First-principles data

We ran r2SCAN+rVV10 on an isolated Ta adatom on Mo(110) under 1.5% biaxial tensile strain and found that its distance to the nearest Mo atom (at its lowest site) is 2.48 Å, its height above the clean surface's outermost atom (at its lowest site) is 1.85 Å, its Bader charge (at its lowest site) is 0.23 e and its magnitude of its Hirshfeld spin moment (at its lowest site) is 0.00 μB.